Simulation summary

With DFT-r2SCAN, we obtain for zinc hopping between interstitial positions in B1 magnesia (path: the lowest for long-range travel, charge 0) (remark: not checked against measurements) a migration barrier at a hydrostatic volume change of -1.5% of 0.905 eV, a migration barrier at a hydrostatic volume change of +1.5% of 0.794 eV, a migration barrier at -2% biaxial strain in the (001) plane in the most favourable orientation of 0.792 eV, a migration barrier at +2% biaxial strain in the (001) plane in the most favourable orientation of 0.690 eV, a migration barrier at -1% strain under uniaxial stress along [110] in the most favourable orientation of 0.856 eV and a migration barrier at +1% strain under uniaxial stress along [110] in the most favourable orientation of 0.800 eV.

Calculations on fluorine hopping between interstitial positions in wurtzite beryllia (path: the lowest for long-range travel, charge +1) with DFT-r2SCAN (remark: a rival form or path lies close; not checked against measurements) yield a migration barrier at a hydrostatic volume change of -1.5% of 2.209 eV, a migration barrier at a hydrostatic volume change of +1.5% of 2.225 eV, a migration barrier at +2% biaxial strain in the (001) plane of 2.359 eV, a migration barrier at -1% strain under uniaxial stress along [100] in the most favourable orientation of 2.215 eV and a migration barrier at +1% strain under uniaxial stress along [100] in the most favourable orientation of 2.259 eV.

Calculations on chlorine hopping between interstitial positions in zircon (ZrSiO4) (path: the lowest for long-range travel along one line, charge +1) with DFT-r2SCAN (remark: a rival form or path lies close; not checked against measurements) yield a migration barrier at a hydrostatic volume change of -1.5% of 0.349 eV, a migration barrier at a hydrostatic volume change of +1.5% of 0.201 eV, a migration barrier at -2% biaxial strain in the (001) plane of 0.539 eV, a migration barrier at +2% biaxial strain in the (001) plane of 0.062 eV, a migration barrier at -1% strain under uniaxial stress along [100] in the most favourable orientation of 0.262 eV and a migration barrier at +1% strain under uniaxial stress along [100] in the most favourable orientation of 0.148 eV.

With DFT-r2SCAN, we obtain for oxygen-vacancy-assisted migration of oxygen-site chlorine in zircon-type hafnium orthosilicate (path: the lowest for long-range travel, charge +1) (remark: not checked against measurements) a migration barrier at a hydrostatic volume change of -1.5% of 4.194 eV, a migration barrier at a hydrostatic volume change of +1.5% of 4.189 eV, a migration barrier at -2% biaxial strain in the (001) plane of 4.213 eV, a migration barrier at +2% biaxial strain in the (001) plane of 4.026 eV, a migration barrier at -1% strain under uniaxial stress along [100] in the most favourable orientation of 4.204 eV and a migration barrier at +1% strain under uniaxial stress along [100] in the most favourable orientation of 4.158 eV.

With DFT-r2SCAN, we obtain for nitrogen hopping between interstitial positions in θ-aluminum oxide (path: the lowest for long-range travel along one line, charge -1) (remark: not checked against measurements) a migration barrier at a hydrostatic volume change of -1.5% of 0.888 eV, a migration barrier at a hydrostatic volume change of +1.5% of 0.943 eV, a migration barrier at -2% biaxial strain in the (001) plane of 0.779 eV, a migration barrier at +2% biaxial strain in the (001) plane of 1.062 eV, a migration barrier at -1% strain under uniaxial stress along [100] of 0.862 eV and a migration barrier at +1% strain under uniaxial stress along [100] of 0.969 eV.

With DFT-r2SCAN, we obtain for nickel hopping between interstitial positions in disilicon dinitride oxide (space group Cmc21, no. 36) (path: the lowest for long-range travel along one line, charge 0) (remark: a rival form or path lies close; not checked against measurements) a migration barrier at a hydrostatic volume change of -1.5% of 0.722 eV, a migration barrier at a hydrostatic volume change of +1.5% of 0.623 eV, a migration barrier at +2% biaxial strain in the (001) plane of 0.647 eV, a migration barrier at -1% strain under uniaxial stress along [100] of 0.669 eV and a migration barrier at +1% strain under uniaxial stress along [100] of 0.665 eV.

With DFT-r2SCAN, we obtain for aluminum-vacancy-assisted migration of aluminum-site germanium in B3 aluminum arsenide (path: the lowest for long-range travel, charge -2) (remark: not checked against measurements) a migration barrier at a hydrostatic volume change of -1.5% of 2.102 eV, a migration barrier at a hydrostatic volume change of +1.5% of 2.093 eV, a migration barrier at -2% biaxial strain in the (001) plane in the most favourable orientation of 1.908 eV, a migration barrier at +2% biaxial strain in the (001) plane in the most favourable orientation of 1.960 eV, a migration barrier at -1% strain under uniaxial stress along [110] in the most favourable orientation of 2.046 eV and a migration barrier at +1% strain under uniaxial stress along [110] in the most favourable orientation of 2.062 eV.